GGA-PBEsol gives the band of the bend of OH bonded to Si (mixed with the Si-O stretch of OH bonded to Si; motion of the slab's own bonds; the lower in wavenumber of 2 such; one mode per cell) at the reacting site before the step O-SiHCl2* + H2O → O-SiHCl(OH)* + HCl (earlier: SiHCl3 binds at O-H and loses Cl as HCl) on amorphous SiO2 with a surface OH density of 4.1 nm⁻² (cell area 1.5 nm²) (remark: such values missed their lab check in r2SCAN+rVV10; one small patch, and a learned potential made the glass) a ν̃_harm of 1062 1/cm.
r2SCAN+rVV10 gives a loss peak (mostly the Si-H stretch of SiH bonded to three Si) in the infrared difference spectrum (after less before, reacting groups only, field normal to the surface, 20 cm-1 line width) of the step Si2H6(g) → SiH3* + SiH3* (at two bonded surface atoms (bare Ge and bare Ge)) on otherwise H-covered Si(110) (1.3 nm² cell) (remark: the product may have lower forms) a ν̃_harm of 2140 1/cm.